First-principles data

r²SCAN gives a Zr atom occupying an Al lattice site (ZrAl) in α-Al2O3 (global-minimum configuration found for each charge state) (remark: not checked against measurements) a transition level above valence band (0/-1) of 6.55 eV, a pressure coefficient of the transition level's height above the valence band (0/-1) of 16 meV/GPa and a pressure coefficient of the transition level's depth below the conduction band (0/-1) of 34 meV/GPa.
r²SCAN+rVV10 predicts that the etch step (*O)3SiF + HF(g) → (*O)2SiF2 + *OH (HF breaking the Si-O back bond) on α-cristobalite SiO2(101) slab terminated with F at an areal density of 4.9 nm⁻² (cell area 1.63 nm²) (remark: not checked against measurements) has an adsorption energy before reaction (negative if bound) of -0.27 eV, a reaction energy (from the separated reactants to the product) of 0.03 eV and a reaction energy (from the separated reactants to the product, at the best site found) of -0.40 eV.
harmonic transition-state theory on optB88-vdW//rev-vdW-DF2 gives the reaction Ru(acac)3* + H* → Ru(acac)2* + Hacac* on Ru(10-15) (Hacac: acetylacetone (enol), acac: acetylacetonate) (remark: the same calculation in rev-vdW-DF2 missed its lab check on barriers; a lower path, on which other bonds change too, may exist; the barrier may be far too high, as the path may not begin at the reactant's lowest pose; only an estimate, as no saddle converged) a log10 of the forward rate constant in s⁻¹ (200 °C, per site at unit coverages) of -8.1, a log10 of the forward rate constant in s⁻¹ (300 °C, per site at unit coverages) of -4.4, a log10 of the forward rate constant in s⁻¹ (400 °C, per site at unit coverages) of -1.8 and a log10 of the backward rate constant in s⁻¹ (300 °C, per site at unit coverages) of -11.4.
RPBE//rev-vdW-DF2 predicts that MoO2Cl2 adsorbed on Mo(110) already carrying 7.1 CH3 adsorbates per square nanometre (supercell area of 1.12 nm²) (remark: the same calculation in rev-vdW-DF2 missed its lab check on clean surfaces) has an adsorption energy (negative if bound) of -0.12 eV.
HSE06 on r²SCAN geometries gives an O atom (bonded to 2 In and 1 Ga at 1.92 to 2.19 Å) in amorphous InGaZnO4 (cooled at 270 K/ps) (defect-free, quenched sample 1) (remark: such values missed their lab check; a learned potential made the glass) a quadrupole coupling C_Q of ¹⁷O of 2.93 MHz.
scalar-relativistic r²SCAN predicts that a neutral Y atom interacting with a neutral Te atom in vacuum (lowest-energy spin-unrestricted solution found) has a net number of unpaired spins (0.8 Å apart) of 1, a net number of unpaired spins (0.9 Å apart) of 1, a net number of unpaired spins (1 Å apart) of 1, a net number of unpaired spins (1.1 Å apart) of 1, a net number of unpaired spins (1.2 Å apart) of 3 and a net number of unpaired spins (1.3 Å apart) of 3.
r²SCAN-D4//PBE0-D3(BJ) predicts that the gas-phase reaction GeCl3(NHtBu) → GeCl3(NH2) + Me2C=CH2 (remark: not checked against measurements) has an activation enthalpy at 298 K (one step) of 233.1 kJ/mol.
LAK on r²SCAN geometries predicts that an H atom (neighbours In at 1.80 Å (which has 4 O); nearest O at 2.62 and 2.65 Å) at interstitial H (charge -1; as H on metal; nearest metals In at 1.8 Å, Ga at 2.4 Å, In at 2.6 Å, In at 3.2 Å and Zn at 3.4 Å) in amorphous 2:1:1 indium-gallium-zinc oxide (remark: such values missed their lab check, which had only other elements; a learned potential made the glass; usually not the lowest form at this charge; includes a lasting rearrangement of the glass) has a quadrupole coupling C_Q of ²H of 0.054 MHz and a field-gradient asymmetry η of 0.10.
TASK on r²SCAN geometries gives Br-substituted SnO2 (P42/mnm, O-site dopant fraction x = 3.12%, N_Br = 1.7×10²¹ cm⁻³) (periodic array of neutral dopants, at the undoped r2SCAN lattice, site symmetry m, no spin-orbit coupling) (remark: the same calculation in HSE06 missed its lab check; another form is close in energy, and other methods may prefer it) a Fermi level above the valence band edge of 4.052 eV, a rise of the absorption edge of 1.636 eV, an optical effective mass of the electrons of 0.479 m_e and a unscreened plasma energy of 2.23 eV.
LAK on r²SCAN geometries gives an O atom (bonded to 2 In, 1 Ga and 1 Zn; 3.68 Å from the defect) at interstitial H (charge +1; as a hydroxyl; nearest metals Zn at 2.5 Å, In at 2.5 Å, Ga at 2.5 Å, Zn at 2.6 Å and In at 2.7 Å) in amorphous 1:3:2 indium-gallium-zinc oxide (remark: such values missed their lab check; a learned potential made the glass) a quadrupole coupling C_Q of ¹⁷O of -2.84 MHz.
DD-RSH-CAM gives a Bi atom occupying a Pb lattice site (BiPb) in tetragonal perovskite PbTiO3 (remark: this method missed its lab check on levels) a zero phonon line (hole capture at charge 0) of 2.81 eV, a relaxation energy (hole capture at charge 0) of 1.06 eV, a mean phonon energy (hole capture at charge 0) of 79 meV, a lower bound on the Huang Rhys factor (hole capture at charge 0) of 13.4, a classical barrier to nonradiative capture (hole capture at charge 0) of 0.72 eV and an emission peak if radiative (hole capture at charge 0) of 1.75 eV.
ωB97M-V/SMD//B3LYP-D4 with no outer waters and a literature proton hydration energy predicts that the aqueous half-reaction [Cu(C3H2O4)(H2O)3] + e⁻ ⇌ [Cu(C3H2O4)(H2O)2]⁻ + H2O (ligand, in any protonation state: malonate) (remark: this method missed its lab check; the method's mean absolute error on like measurements is 0.49 V) has a standard reduction potential vs SHE of 0.07 V.
B2GP-PLYP-D3(BJ)//ωB97X-D3(BJ) predicts that gaseous Ga(SiCl3)Cl2 (name: dichloro(trichlorosilyl)gallium) (remark: not checked against measurements) has a vertical ionization energy of 10.49 eV, an adiabatic ionization energy of 9.73 eV, a vertical electron affinity of 0.89 eV, an adiabatic electron affinity of 2.03 eV and an anion vertical detachment energy of 3.16 eV.
PBEsol + Boltzmann transport with electron-phonon scattering predicts that B2 AgZn (remark: the same calculation in r2SCAN missed its lab check on Hall coefficients for a constant mean free path; may not be converged; the functionals disagree on the Hall coefficient's sign) has an ordinary weak-field Hall coefficient at 295 K (negative if electron-like) of 0.098 ×10⁻¹⁰ m³/C and a phonon-limited Hall mobility at 295 K of 1.9 cm²/(V s).
harmonic transition-state theory on r²SCAN+rVV10//rev-vdW-DF2 gives the decomposition of adsorbed SiBr2 to adsorbed SiBr and adsorbed Br on the silicon-terminated (10-11) face of hexagonal MoSi2 (remark: the same calculation in rev-vdW-DF2 missed its lab check on barriers) a log10 of the forward rate constant in s⁻¹ (200 °C) of 10.1, a log10 of the forward rate constant in s⁻¹ (300 °C) of 10.5, a log10 of the forward rate constant in s⁻¹ (400 °C) of 10.7 and a log10 of the reaction probability per collision from the gas (300 °C) of 0.0.
DD-PBE0 on HSE06 geometries gives Cl on a lattice site (ClC) in C in Fd-3m (charge 0, spin 3/2, about C2v symmetry, nucleus: C with 4 C at 1.52 to 1.55 Å, 2.3 Å from the atom with the most spin, mean of 2 alike) (remark: the ground state is unsure) an isotropic ¹³C hyperfine coupling a of 9.07 MHz, an axial ¹³C hyperfine coupling b (A∥ = a + 2b) of 0.77 MHz and a net spin on the atom (in its Voronoi cell) of 0.022 electrons.
transition-state theory on HSE06-D3(BJ)//r²SCAN+rVV10 with a CCSD(T) cluster correction predicts that the etch step (*Si)SiF3 + HF(g) + NH3(g) → *SiH + NH3(g) + SiF4(g) (HF breaking the last Si-Si back bond, with NH3 as the proton's relay; once the site has reacted with 2 HF) on Si(110), with one H on each top Si atom (1.25 nm² cell) (remark: r2SCAN+rVV10 missed its lab check on barriers) has a log10 of the rate constant of crossing the barrier in s⁻¹ (from an intermediate, 25 °C) of 6.5, a log10 of the rate constant of crossing the barrier in s⁻¹ (from an intermediate, 250 °C) of 9.7 and a log10 of the rate constant of crossing the barrier in s⁻¹ (from an intermediate, 600 °C) of 11.3.
ωB97M-V//ωB97X-D3(BJ) gives dissociative electron ionisation of an isolated MnCl2 molecule giving neutral MnCl, Cl⁺ and 2 outgoing electrons (remark: not checked against measurements) a thermochemical threshold energy at 0 K of 17.59 eV.
HSE06 on r²SCAN geometries gives an O atom (bonded to 3 Ga; 1.59 Å from the defect) at an O vacancy (charge +2; the missing O was bonded to 3 Ga; nearest metals Ga at 2.0 Å, Ga at 2.1 Å, Ga at 2.5 Å, In at 3.0 Å and Ga at 3.3 Å) in amorphous indium gallium oxide with an atomic In:Ga ratio of 1:5 (remark: such values missed their lab check; a learned potential made the glass) a quadrupole coupling C_Q of ¹⁷O of 6.51 MHz.
r²SCAN gives ZrO2 (Pca2₁) doped with Te at 12.5% of the cation sublattice (zero stress, one Zr28Te4O64 special quasirandom structure (SQS)) (remark: not checked against measurements) a lattice constant a of 5.341 Å, a lattice constant b of 5.103 Å and a lattice constant c of 5.111 Å.
HSE06 predicts that interstitial F (F_i) in Si2CN4 in Aea2 (remark: a lower state may be missing; the guest may have taken a host atom's site; this method missed its lab check) has a highest stable charge of 0.00 e.
transition-state theory on optB88-vdW//r²SCAN+rVV10 gives the reaction C2H3O2* → C2H3O* + O* at a full inhibitor layer of acetic acid (bound by AcOH → C2H3O2* + ½ H2; 7.4 per nm²) on bare W(110) surface (surface cell area 1.48 nm²) (remark: r2SCAN+rVV10 missed its lab check on layers' densities and losses) a Arrhenius activation energy of the forward reaction (250 °C) of 2.12 eV, a log10 of the rate constant of the forward reaction in s⁻¹ (250 °C) of -7.2 and a log10 of the forward rate per site in s⁻¹, ignoring the reverse reaction (250 °C) of -7.2.
LC-ωPBE-D3(BJ)/SMD//B3LYP-D4 predicts that the aqueous cleavage of the Si-O bond of Si(CH3)3-OSi(OH)3 (a cluster model of a silylated oxide or low-k film) by F⁻ (extra explicit waters: 3, etchant: 1 M, mechanism: associative) (remark: this method missed its lab check; the change with temperature is unreliable) has a log10 of the Eyring rate per bond in s⁻¹ (80 °C, 1 mol/L of etchant) of -4.0.
r²SCAN predicts that a Sb atom occupying a Co lattice site (SbCo) in CoSi in P2_13 (remark: not checked against measurements; may not be converged with the cell's size) has a formation energy relative to that of Sb's most stable site (extreme Co-rich limit, where a native defect costs no energy) of 5.29 eV, a formation energy relative to that of Sb's most stable site (extreme Si-rich limit, where a native defect costs no energy) of 1.93 eV and a formation energy relative to that of Sb's most stable site (chemical potentials midway between their two extremes) of 3.61 eV.
LAK on r²SCAN geometries gives an O atom (neighbours Zn at 1.93 Å (which has 4 O), In at 2.09 Å (6 O), In at 2.22 Å (6 O); 3.24 Å from the defect) at an O vacancy (charge +1; the missing O was bonded to 1 In and 2 Zn; nearest metals Zn at 1.9 Å, In at 2.0 Å, Zn at 2.4 Å, Zn at 2.8 Å and In at 3.4 Å) in amorphous 1:1:2 indium-gallium-zinc oxide (remark: a learned potential made the glass; this form is never the stable one in HSE06) a net s spin on the atom (in its PAW sphere) of 0.005 electrons and a net p spin on the atom (in its PAW sphere) of 0.060 electrons.
As measured, Cu2Sb (P4/nmm) has a = 3.99, c = 6.09 Å (Cu2Sb type). r²SCAN predicts that cuprostibite (Cu2Sb) has a lattice constant a of 4.003 Å and a lattice constant c of 6.046 Å.
r²SCAN+rVV10 gives HfO2 (Pca2₁) doped with C at 3.12% of the cation sublattice (no applied stress, one quasirandom Hf31CO64 supercell, single-domain homogeneous reversal by way of the T phase (P4_2/nmc)) (remark: the tetragonal structure is distorted) a mean travel of the anions relative to the cations of 0.548 Å and an effective charge of an anion over its travel of -1.96 e.
ωB97M-V//ωB97X-D3(BJ) predicts that the Br-loss channel forming RuBr⁻ in DEA to gaseous RuBr2 (remark: not checked against measurements) has a thermochemical threshold energy at 0 K of 1.82 eV.
DD-PBE0 on HSE06 geometries gives interstitial Fe (Fe_i) in monoclinic HfO2 (charge +2, spin 2, about Ci symmetry, nucleus: O with 4 Hf at 2.17 to 2.28 Å, 2.57 Å from the atom with the most spin, mean of 2 alike) an isotropic ¹⁷O hyperfine coupling a of -4.05 MHz, an axial ¹⁷O hyperfine coupling b (A∥ = a + 2b) of -1.47 MHz and a net spin on the atom (in its Voronoi cell) of 0.024 electrons.
rev-vdW-DF2 gives decomposition of surface-bound Ir(CH2CHCH2) to Ir* and CH2CHCH2* on Al/Ir-terminated IrAl (110) (remark: this method puts whole depositions too far uphill) a reaction energy (each species adsorbed separately) of 0.56 eV.
r²SCAN gives the complex of off-centre F_Al with one H interstitial in Al in Fm-3m (supercell: 108 sites, separation: 3.05 Å, shared host neighbors: none, Al neighbors: 3 for F, 3 for H) (remark: not checked against measurements; may include binding to the vacancy beside F; the interaction reaches far, so further shells and periodic images may matter) a binding energy (positive if they attract) of 0.435 eV.
ωB97M-V//ωB97X-D3(BJ) gives gaseous RuCpCl⁻ (doublet, anion of: chloro(cyclopentadienyl)ruthenium) (remark: a ground state's spin is unsure) an electronic energy of the quartet relative to the doublet of 0.11 eV.